Calculated properties

Q: What does r²SCAN give for AgBi₃O₄Cl₂ (space group No. 38)?
A: The ΔEf is -1.21 eV per atom.

Q: What does r²SCAN give for Hf₂V₃Cr (space group No. 166)?
A: The ΔEf is 0.01 eV per atom.

Q: What does r²SCAN give for NiIrSn₄ (space group No. 123)?
A: The ΔEf is -0.22 eV per atom.

Task: estimate the r²SCAN+U result for Na2UV2O6 (space group C2/m).
Answer: ΔEf -2.61 eV per atom

Task: estimate the r²SCAN+U+rVV10 result for Cs2AgNiCl6 (space group I4/mmm).
Answer: ΔEf -1.43 eV per atom

Task: estimate the r²SCAN result for HfMo₂Al₂ (space group No. 127).
Answer: ΔEf -0.29 eV per atom

Task: estimate the r²SCAN result for Hf₂CoIr (space group No. 123).
Answer: ΔEf -0.71 eV per atom

Q: What does r²SCAN give for YAgInSn (space group Pmmm)?
A: The ΔEf is -0.46 eV per atom.

Q: What does r²SCAN give for Ta₂MoCo₉ (space group No. 123)?
A: The ΔEf is 0.01 eV per atom.

Task: estimate the r²SCAN+U result for Sr₃YCo₂O₈ (space group No. 6).
Answer: ΔEf -2.50 eV per atom

Task: estimate the r²SCAN result for Mg₄Ag₄Ga₃ (space group No. 12).
Answer: ΔEf -0.13 eV per atom

Task: estimate the r²SCAN result for ZrAgAu₂ (space group No. 59).
Answer: ΔEf -0.44 eV per atom